PBEsol gives Na at the Al position (Na_Al) in tetracalcium trialuminate (I-43m, no. 217) (substituted fraction x = 1/12) a net spin moment of the cell of 2 μB and a largest spin moment on one atom of 0.299 μB.